Computed values

| Compound | Space group | Theory | Result |
|---|---|---|---|
| IrCo$_4$ | C2/m | SevenNet-l3i5 (machine-learned potential) | frequency of the lowest Γ-point optical mode (negative values denote imaginary frequencies) 86.55 cm-1 |
| In2SeS | R3m | SevenNet-0+D3(BJ) (machine-learned potential) | frequency of the lowest Γ-point optical mode (negative values denote imaginary frequencies) 29.79 cm-1 |
| NaLaGa8 | C2/m | PET-OMAD-S (machine-learned potential) | frequency of the lowest Γ-point optical mode (negative values denote imaginary frequencies) 52.25 cm-1 |
| B2NP | P3m1 | DFT-PBE | frequency of the lowest Γ-point optical mode (negative values denote imaginary frequencies) 274.7 cm-1 |
| Al$_2$CS | R3m | PET-MAD-S 1.6 (machine-learned potential) | frequency of the lowest Γ-point optical mode (negative values denote imaginary frequencies) 73.66 cm-1 |
| PtCdPb | F$\bar{4}$3m | DFT-PBEsol | frequency of the lowest Γ-point optical mode (negative values denote imaginary frequencies) 110.2 cm-1 |
| zinc metatitanate (ZnTiO$_3$) | Pna2$_1$ | MACE-MPA-0 (machine-learned potential) | frequency of the lowest Γ-point optical mode (negative values denote imaginary frequencies) 78.35 cm-1 |
| ordered Ta$_{0.5}$Nb$_{0.5}$Ru | P4/mmm | PET-OMat-S (machine-learned potential) | frequency of the lowest Γ-point optical mode (negative values denote imaginary frequencies) 107.3 cm-1 |
| ordered Hf$_{0.5}$Zr$_{0.5}$N | Pmmn | DFT-PBE | frequency of the lowest Γ-point optical mode (negative values denote imaginary frequencies) 138.9 cm-1 |
| Fe5PtNi4 | Pmmm | MACE-MPA-0 (machine-learned potential) | frequency of the lowest Γ-point optical mode (negative values denote imaginary frequencies) 49.83 cm-1 |
| Re$_2$AlB$_2$ | Cmmm | PET-MAD-S 1.6 (machine-learned potential) | frequency of the lowest Γ-point optical mode (negative values denote imaginary frequencies) 92.35 cm-1 |
| MnFeNi$_2$ | I$\bar{4}$m2 | MACE-MPA-0 (machine-learned potential) | frequency of the lowest Γ-point optical mode (negative values denote imaginary frequencies) 165.4 cm-1 |
| Fe$_2$AsI | P$\bar{6}$m2 | MACE-MPA-0 (machine-learned potential) | frequency of the lowest Γ-point optical mode (negative values denote imaginary frequencies) 55.42 cm-1 |
| ordered Ga$_{0.2}$Al$_{0.8}$As | Imm2 | PET-OMat-S+D3(BJ) (machine-learned potential) | frequency of the lowest Γ-point optical mode (negative values denote imaginary frequencies) 66.24 cm-1 |
| Hg$_2$Zn$_3$SeTe$_4$ | Imm2 | Stillinger-Weber (force field) | frequency of the lowest Γ-point optical mode (negative values denote imaginary frequencies) 35.91 cm-1 |
| ScVSiGe | Pmc21 | PET-OMAD-S (machine-learned potential) | frequency of the lowest Γ-point optical mode (negative values denote imaginary frequencies) 114.3 cm-1 |
| Na5Cl3Br2 | C2/m | DFT-PBEsol | frequency of the lowest Γ-point optical mode (negative values denote imaginary frequencies) 69.78 cm-1; average high-frequency dielectric constant 2.720 |
| InGaAlP3 | P3m1 | MACE-MPA-0 (machine-learned potential) | frequency of the lowest Γ-point optical mode (negative values denote imaginary frequencies) 61.02 cm-1 |
| FeCoPt$_2$ | Pmmm | MACE-MPA-0 (machine-learned potential) | frequency of the lowest Γ-point optical mode (negative values denote imaginary frequencies) 84.76 cm-1 |
| Hf$_3$CN$_2$ | P6$_3$22 | PET-OMAD-S (machine-learned potential) | frequency of the lowest Γ-point optical mode (negative values denote imaginary frequencies) 120.2 cm-1 |
| RuNiSi$_2$ | P2$_1$ | PET-OMat-S (machine-learned potential) | frequency of the lowest Γ-point optical mode (negative values denote imaginary frequencies) 133.4 cm-1 |
| CdHfAs$_2$O$_8$ | I$\bar{4}$m2 | MACE-MPA-0 (machine-learned potential) | frequency of the lowest Γ-point optical mode (negative values denote imaginary frequencies) 84.65 cm-1 |
| TiPd$_2$Ag | Pmmn | MACE-MPA-0 (machine-learned potential) | frequency of the lowest Γ-point optical mode (negative values denote imaginary frequencies) 88.05 cm-1 |
| ordered RuP$_{0.5}$As$_{0.5}$ | Pmn2$_1$ | DFT-PBEsol | frequency of the lowest Γ-point optical mode (negative values denote imaginary frequencies) 90.24 cm-1 |
| CoAuAgGa | P4mm | DFT-PBEsol | frequency of the lowest Γ-point optical mode (negative values denote imaginary frequencies) 88.94 cm-1 |
| In$_2$AlP$_2$Sb | Imm2 | DFT-PBEsol | frequency of the lowest Γ-point optical mode (negative values denote imaginary frequencies) 49.93 cm-1 |
| ordered Hf$_{0.5}$Ti$_{0.5}$Si$_2$ | P2/c | PET-OMat-S (machine-learned potential) | frequency of the lowest Γ-point optical mode (negative values denote imaginary frequencies) 119.3 cm-1 |
| PdZnAl$_4$ | I422 | PET-OMAD-S (machine-learned potential) | frequency of the lowest Γ-point optical mode (negative values denote imaginary frequencies) 92.96 cm-1 |
| HfTa$_2$C$_3$ | P$\bar{3}$m1 | MACE-MPA-0 (machine-learned potential) | frequency of the lowest Γ-point optical mode (negative values denote imaginary frequencies) 100.8 cm-1 |
| HfZrCu | I4mm | DFT-PBEsol | frequency of the lowest Γ-point optical mode (negative values denote imaginary frequencies) 134.0 cm-1 |
| HfTi2N3 | P-3m1 | MACE-MPA-0 (machine-learned potential) | frequency of the lowest Γ-point optical mode (negative values denote imaginary frequencies) 117.5 cm-1 |
| Co2Ni2Cu | Immm | MACE-MPA-0 (machine-learned potential) | frequency of the lowest Γ-point optical mode (negative values denote imaginary frequencies) 117.3 cm-1 |